Simulation summary

SevenNet-l3i5 (machine-learned potential) predicts that L12 NbIr3 has an energy of formation of -0.58 eV per atom. r2SCAN predicts that rhombohedral HfV (space group R-3m) (remark: doubtful: it includes the strain energy of another functional's geometry) has an energy of formation of 0.41 eV per atom. r2SCAN predicts that triclinic Ga8SnGeO16 (space group P-1) has an energy of formation of -2.05 eV per atom. vdW-DF-cx gives monoclinic ordered Cd0.625Hg0.375Te (space group Pm) (ordered Pm structure with 33% unlike-atom pairs) (remark: doubtful: it includes the strain energy of another functional's geometry) an energy of formation of -0.23 eV per atom. r2SCAN gives GeSi4C4Sn (space group P3m1) an energy of formation of 0.21 eV per atom. PBE+U predicts that monoclinic Cs3Mn8O17 (space group C2/m) has an energy of formation of -1.79 eV per atom. rSCAN predicts that monoclinic ScRh6C2Te2 (space group Pm) (remark: doubtful: it includes the strain energy of another functional's geometry) has an energy of formation of -0.17 eV per atom. LDA predicts that rhombohedral YScIn2O6 (space group R3) (remark: doubtful: it includes the strain energy of another functional's geometry) has an energy of formation of -2.83 eV per atom. PBEsol+D3(BJ) gives rhombohedral NaICl2 (space group R-3m) an energy of formation of -1.10 eV per atom. PBE predicts that TaVO5 (space group I4mm) has an energy of formation of -2.44 eV per atom. PBE gives rhombohedral W3Mn (space group R-3m) an energy of formation of 0.10 eV per atom. vdW-DF-cx gives WMo3Se2Te6 (space group Cm) (remark: doubtful: it includes the strain energy of another functional's geometry) an energy of formation of -0.25 eV per atom. r2SCAN predicts that monoclinic TiPtTe4 (space group P2/m) (remark: doubtful: it includes the strain energy of another functional's geometry) has an energy of formation of -0.51 eV per atom. PBE+U gives monoclinic Sr2NiB2O6 (space group P2_1/c) an energy of formation of -2.81 eV per atom. LDA predicts that tetragonal Nb2MnFe (space group P4/mmm) (remark: doubtful: it includes the strain energy of another functional's geometry) has an energy of formation of -0.08 eV per atom. SevenNet-l3i5 (machine-learned potential) gives tetragonal BaBiSe2Br (space group I4mm) (remark: doubtful: it relaxed to a cell whose proportions differ from the given one's by over 8%) an energy of formation of -1.08 eV per atom. PBEsol predicts that monoclinic ordered Ta0.5Nb0.5C (space group C2) has an energy of formation of -0.66 eV per atom. PW91 predicts that an isolated sheet of InBiSTe2 (remark: doubtful: it includes the strain energy of another functional's geometry) has an energy of formation of -0.26 eV per atom. vdW-DF2 predicts that Ni4Ag5Sn3 (space group P3m1) has an energy of formation of 0.20 eV per atom. PET-OMat-S+D3(BJ) (machine-learned potential) gives rhombohedral ordered KCl0.5Br0.5 (space group R-3m) an energy of formation of -2.11 eV per atom. rev-vdW-DF2 predicts that GeC (space group P63/mmc) has an energy of formation of 0.84 eV per atom. PET-OMat-S (machine-learned potential) gives Fe2PtPd (space group I4/mmm) an energy of formation of -0.16 eV per atom. PBEsol gives In2AlAs2Sb (space group Imm2) an energy of formation of -0.18 eV per atom. vdW-DF gives orthorhombic Na2Au2TeSe (space group Amm2) an energy of formation of -0.54 eV per atom. PBE+U predicts that orthorhombic Mn2BiSb2O7 (space group Cmc2_1) has an energy of formation of -1.70 eV per atom. RPBE gives rhombohedral H2SiMoO6 (space group R-3) (remark: doubtful: it includes the strain energy of another functional's geometry) an energy of formation of -1.30 eV per atom. LDA gives rhombohedral LiBiF4 (space group R-3m) an energy of formation of -2.67 eV per atom. r2SCAN+D3(BJ) gives monoclinic ScHO2 (space group P2_1/m) an energy of formation of -2.85 eV per atom. In the lab, ScHO2 (orthorhombic) shows a formation enthalpy of -1093.3 kJ/mol (298 K). PBE+D3(BJ) predicts that trigonal HfNbPtSe6 (space group P3m1) has an energy of formation of -0.81 eV per atom. PET-MAD-S 1.6 (machine-learned potential) gives In3GaSe4 (space group Cmmm) an energy of formation of -0.52 eV per atom. PET-OMat-S (machine-learned potential) gives LiHg (space group P-6m2) an energy of formation of -0.27 eV per atom. In experiments on LiHg (Pm-3m), the formation enthalpy is -88 kJ/mol. vdW-DF2 gives NiO2 (space group I4/m) an energy of formation of -0.88 eV per atom.